Calculated properties

* molybdenum (100) surface, bare before adsorption, with 15.2 × 10¹⁴ F atoms/cm² adsorbed, removal of one surface atom as MoF4(g), 0.79 nm² cell: r²SCAN+rVV10 (remark: not checked against measurements; an upper bound; r2SCAN+rVV10's magnetism here may be an artefact) removal energy (at the easiest site found, with any ligands taken from the surface) 4.81 eV
* bare Ru(0001) surface, reaction Si(OH)(OtBu)3 → Si(OtBu)3* + OH* (Si(OH)(OtBu)3 = tris(tert-butoxy)(hydroxy)silane), 1.01 nm² cell, gas at 10 Pa: transition-state theory on r²SCAN+rVV10 (remark: this method missed its lab check on sticking probabilities; a lower path may exist; crowded by its periodic images; with estimated vibrations) log10 of the prefactor of the reaction from the adsorbed state in s⁻¹ (250 °C) 10.3, log10 of the rate constant of the reaction from the adsorbed state in s⁻¹ (250 °C) 3.2
* InGaZnO<sub>4</sub> in the amorphous state, O atom (bonded to 1 Ga and 2 Zn; 3.66 Å from the defect) at interstitial H (charge -1; as a hydroxyl; nearest metals Ga at 2.2 Å, Zn at 2.3 Å, Ga at 2.7 Å, Ga at 2.7 Å and In at 3.0 Å): HSE06 on r²SCAN geometries (remark: such values missed their lab check; a learned potential made the glass; metals trap two of the electrons, and in HSE06 such forms are almost never as stable as charge +1) quadrupole coupling C_Q of ¹⁷O -3.40 MHz
* NH adsorbed on α-cristobalite SiO2(101) with 2.4 OSiMe3 and 2.4 OH per nm², coverage 0.61 per nm², intact: r²SCAN+rVV10 (remark: not checked against measurements; one of several forms of this termination; at best metastable, as a reacted form is lower in r2SCAN+rVV10) adsorption energy (negative if bound) -0.44 eV
* amorphous In-Zn oxide (In:Zn = 1:3), Zn atom (neighbours O at 1.89, 1.99, 2.06 and 2.09 Å; nearest metal In at 2.99 Å; 3.25 Å from the defect) at an O vacancy holding two H (charge +1; as two H on metals; the missing O was bonded to 2 In and 2 Zn; nearest metals Zn at 1.8 Å, Zn at 2.4 Å, In at 2.5 Å, In at 2.6 Å and Zn at 2.7 Å): r2SCAN (remark: a learned potential made the glass; the structure isn't a minimum in HSE06; the isotropic part lacks core polarization; this form is never the stable one in HSE06) isotropic ⁶⁷Zn hyperfine coupling -6.2 MHz, principal ⁶⁷Zn hyperfine value (smallest in size) -5.4 MHz, principal ⁶⁷Zn hyperfine value (middle in size) -6.1 MHz, principal ⁶⁷Zn hyperfine value (largest in size) -7.1 MHz
* t-Hf<sub>0.5</sub>Zr<sub>0.5</sub>O<sub>2</sub> (112) slab in vacuum (P42/nmc, 4 cation layers), indexed on a 3.6 × 3.6 × 5.2 Å cell, Hf and Zr in alternate planes, bare: PBEsol on r²SCAN+rVV10 geometries (remark: not checked against measurements; the film left that phase as it relaxed, and what it became depends on the search) excess energy per surface area (mean of both faces, relative to the crystal) 1.331 J/m², energy relative to the bulk monoclinic (P21/c) phase 868.3 meV per cation, magnitude of the difference between its faces' vacuum levels 0.00 eV
* P on the Ni site at the (101) twin boundary in MnP-type NiSi, one solute atom per 1.01 nm²: r2SCAN (remark: not checked against measurements; the fracture surfaces are metastable) Rice-Wang change in the work of separation per solute atom (negative if embrittling) (solute left where the cleavage finds it) -1.49 eV, change in the work of separation per area (solute left where the cleavage finds it) -0.24 J/m², free-surface segregation energy from a substitutional site in bulk NiSi (negative if bound) (solute left where the cleavage finds it) -3.46 eV
* free-standing HfO<sub>2</sub> slab (parent phase: polar orthorhombic Pca21, orientation: (111), cation layers: 2), polar axis c, in-plane lattice relaxed, with areas as cut, bare, faces named by its polarization as cut: PBEsol on r²SCAN+rVV10 geometries (remark: not checked against measurements) energy of the crystal that it was cut from relative to the bulk monoclinic (P21/c) phase 60.0 meV per cation
* cluster of 6 Sn atoms on a MoS<sub>2</sub> monolayer, lowest flat-lying form: r²SCAN+rVV10 shortest Sn-Sn distance within the cluster 2.83 Å, shortest distance to a surface S atom 3.08 Å, net Bader charge on the cluster 0.67 e, net Hirshfeld spin moment on the cluster 1.2 μB, adhesion energy against the free cluster frozen in this shape (positive if bound) 1.31 eV
* CH<sub>2</sub>CCHCCH<sub>2</sub>* dissociation into CH<sub>2</sub>CCH* and CH<sub>2</sub>C* on the Al/Sc-terminated Al<sub>3</sub>Sc(111) surface: rev-vdW-DF2 (remark: not checked against measurements) reaction energy (each species adsorbed separately) 0.20 eV
* L21 AlZrNi<sub>2</sub>, r2SCAN structure: PBEsol (remark: the lattice has imaginary phonons at 295 K in one or more functionals) ballistic conductance per area (across the (001) plane) 0.709 ×10¹⁵ S/m², ballistic conductance per area (across the (110) plane) 0.789 ×10¹⁵ S/m², ballistic conductance per area (across the (111) plane) 0.857 ×10¹⁵ S/m²
* amorphous InGaZnO_x (In/Ga/Zn molar ratio 2/3/1), In atom (bonded to 6 O at 2.07 to 2.29 Å), defect-free, quenched sample 1: LAK on r²SCAN geometries (remark: such values missed their lab check, which had only other elements; a learned potential made the glass) quadrupole coupling C_Q of ¹¹⁵In 94 MHz
* wurtzite GaN(0001) slab between two CoAl(110) contacts held at equal potential, 8 cation planes thick, CsCl-type CoAl strained to fit the film, abrupt single-domain model, planes counted from the interface that the polarization points away from: r²SCAN+rVV10 (remark: not checked against measurements) density of states at the Fermi level in cation plane 1 0.029 per eV per cation, density of states at the Fermi level in cation plane 2 0.0027 per eV per cation, density of states at the Fermi level in cation plane 3 0.00040 per eV per cation, density of states at the Fermi level in cation plane 4 9e-05 per eV per cation, density of states at the Fermi level in cation plane 5 0.00022 per eV per cation, density of states at the Fermi level in cation plane 6 0.0016 per eV per cation
* SiCl<sub>2</sub>SiCl<sub>3</sub> dissociation into SiCl<sub>3</sub> and SiCl<sub>2</sub> on the Si-terminated (011) surface of PtSi (lattice axes b < a < c): r²SCAN+rVV10//rev-vdW-DF2 (remark: the same calculation in rev-vdW-DF2 missed its lab check; the saddle is mainly another motion than the bond's breaking; further bonds break past the saddle) activation barrier from the adsorbed reactant 0.82 eV
* aqueous-phase scission of the gallium–arsenic bond in GaCl<sub>2</sub>(H<sub>2</sub>O)-AsH<sub>2</sub> (a molecular model for GaAs) by the OH⁻ ion, 3 further explicit waters, etchant at 1 mol/L, hydrolysis: ωB97M-V/C-PCM//B3LYP-D4 (remark: this method missed its lab check; in ωB97M-V/SMD it lies below a neighboring minimum, so is no barrier from that side; includes the metal's uptake of water; the metal may hold too few waters) Gibbs energy of the second transition state relative to the separated reactants (H transfer, 25 °C) -4.0 kJ/mol
* rutile-phase TiO<sub>2</sub>, (001) film clamped to the lattice of IrO2, space group P42/mnm, the ideal rutile cell's axes a ≤ b, single domain at 0 K and fixed strain: LDA (remark: the same calculation in r2SCAN+rVV10 missed its lab check; undoped rutile TiO2 comes out much too soft) permittivity between fields of ±1 MV/cm (normal to the film) 196, polarization induced by 1 MV/cm (normal to the film) 17.30 μC/cm², energy density stored at 1 MV/cm (normal to the film) 8.39 J/cm³
* single K adatom on a freestanding 1T-PtSe<sub>2</sub> monolayer: r²SCAN+rVV10 with spin–orbit coupling (remark: depends on the cell's size; such values missed their lab check) transition level above valence band (+1/0) 1.02 eV, transition level below conduction band (+1/0) 0.38 eV, transition level relative to the vacuum level (+1/0) -4.73 eV, transition level above valence band (0/-1) 1.74 eV, transition level below conduction band (0/-1) -0.34 eV, transition level relative to the vacuum level (0/-1) -4.01 eV
* perovskite phase of BaTiO<sub>3</sub>, (001) film at +1% biaxial strain, space group Amm2, pseudocubic axes a ≤ b, single domain at 0 K and fixed strain: r²SCAN+rVV10 with PBEsol's Born charges and ε∞ (remark: this method missed its lab check; a very soft mode makes the permittivity uncertain normal to the film; functionals disagree over twofold along one direction; the cell is polar, so this may be a frozen ferroelectric's response) lowest principal static permittivity 24.0, middle principal static permittivity 40.9, highest principal static permittivity 1380
* Pca2₁ Hf<sub>0.5</sub>Zr<sub>0.5</sub>O<sub>2</sub> with 9.38% Zn on cation sites, compensated by vacancies on 4.69% of O sites, stress-free, one quasi-random Zr15Hf14Zn3O61 cell, uniform polarization reversal through the tetragonal structure: HSE06 on r²SCAN+rVV10 geometries (remark: not checked against measurements; the reversed state isn't stable) barrier to reach the tetragonal phase 9.6 meV per formula unit
* HBr-treated TiO<sub>2</sub> anatase (101) (bare before treatment, 3.4 HBr/nm² adsorbed), 1.16 nm² cell: r²SCAN+rVV10 (remark: from a provisional projection) mean ICOHP of the intact back bonds to O before the modification (surface Ti bonded to 1 Br of the added atoms) -4.78 eV, mean ICOHP of the intact back bonds to O after the modification (surface Ti bonded to 1 Br of the added atoms) -4.01 eV
* L12 Al3Sc(111) / 6 atomic planes of rock-salt TiN(001) / L12 Al3Sc(111) junction, listed from the bottom up, matched at 3:10:3 surface cells, strained by up to 2.3%, close-packed rows parallel, the two leads aligned: LAK + Landauer transport (remark: the same calculation in r2SCAN missed its lab check on sharp joins of pure metals; an idealized interface) specific resistance 4.72 fΩ m², mean electron reflection probability 71.9 %, Landauer conductance per area 0.1522 ×10¹⁵ S/m²
* bare Si(100), with buckled dimers (p(2×2)), O atom (in Cl2OW; bonded to W, and to Si of the surface) of reacted WOCl4 (split into Cl2OW (on Si) and 2 × Cl (on Si)), coverage 0.85 per nm²: PBEsol ΔSCF on r²SCAN+rVV10 geometries (remark: not checked against measurements; other products may be lower; less sure, as electrons probably drifted into a level that the hole pulls down) core-level O 1s binding-energy shift (relative to O bonded to W in gaseous WOCl4) -2.14 eV
* β-Si<sub>3</sub>N<sub>4</sub>(0001) slab capped with 6.0 NH<sub>2</sub>/nm² and 6.0 NH/nm², etch step (*N)2(*NH)Si(SH) + H2O(g) → (*N)2(*NH)Si(OH) + H2S(g) (H2O replacing SH), 1.50 nm² cell: HSE06-D3(BJ)//r²SCAN+rVV10 calculated gap of the thin slab with its surface states (before the step) 4.36 eV, highest occupied level of the slab (before the step, relative to vacuum) -5.16 eV, lowest unoccupied level of the slab (before the step, relative to vacuum) -0.80 eV, calculated gap of the thin slab with its surface states (at the transition state) 4.24 eV, calculated gap of the thin slab with its surface states (after the step, with any gaseous product gone) 4.39 eV, highest occupied level of the slab (after the step, with any gaseous product gone, relative to vacuum) -5.08 eV
* amorphous Al2O3 with 7.2 OH per nm², reaction [C2H5O]* + HfCl4 → Cl* + [C2H5O]HfCl3 at a full inhibitor layer of ethanol (bound by EtOH + OH* → C2H5O* + H2O; 5.4 per nm²), 1.11 nm² cell, gas at 10 Pa: transition-state theory on HSE06-D3(BJ)//r²SCAN+rVV10 (remark: not checked against measurements; from a constrained structure, not a true saddle; one patch of a glass that a learned potential made; the slab has a lower form; with estimated vibrations) log10 of the net rate per site in s⁻¹, ignoring competing reactions (150 °C) 4.1, log10 of the net rate per site in s⁻¹, ignoring competing reactions (250 °C) 3.8, log10 of the net rate per site in s⁻¹, ignoring competing reactions (350 °C) 3.4